Computed values

r2SCAN+rVV10 gives BeNiHfS₄ (space group P3m1) a net spin moment of 0.00 Bohr magnetons per atom.

r2SCAN+rVV10 gives Hf(CO₃)₂ (hafnium(IV) carbonate) (space group P-1) a formation energy of -2.16 eV atom⁻¹.

r²SCAN gives U4Co4GaAl (space group P4/m) a shear modulus of 33 GPa and a modulus of elasticity of 90 GPa.

r2SCAN+rVV10 predicts that the (100) facet of CrSeS (space group C2/m) has a surface energy σ of 0.22 J/m².

r²SCAN gives MgAl2TiO6 (space group Pna21) a calculated minimum direct band gap of 3.85 eV.

r²SCAN predicts that Ti₁₄W₆N₂₁ (space group P-31m) (ISPIN = 1) has a cell volume per atom of 9.8 Å^3/atom.

r²SCAN gives the (201) surface of TaNb3Be4B4 (space group P42cm) a surface energy σ of 3.56 J/m².

r2SCANh gives delafossite copper(I) ferrite (space group R-3m) a r2SCANh band gap of 1.32 eV and a difference between the direct and fundamental band gaps (r2SCANh) of 0.15 eV. Experimentally, it has a band gap of 1.5 eV (delafossite, indirect, approximate).